DFT results

- CsCl-type AgSc: DFT (LDA) density of states within about 0.2 eV of the Fermi energy 0.879 states/eV per atom, mean magnitude of the group velocity on the Fermi surface 4.190 10⁵ m/s